Simulation summary

crystal & case & method & remark & quadrupole coupling C_Q of ¹⁷O [MHz] \\
\hline
amorphous InGaZnO4 of low density (5.53 g/cm³) & O atom (bonded to 2 In and 2 Zn; 3.35 Å from the defect) at an O vacancy holding one H (charge +1; as H on metal; the missing O was bonded to 3 In and 1 Ga; nearest metals Ga at 1.9 Å, In at 2.2 Å, In at 2.4 Å, In at 2.6 Å and Zn at 3.3 Å) & HSE06 on r²SCAN geometries & such values missed their lab check; a learned potential made the glass; includes a lasting rearrangement of the glass & -2.90 \\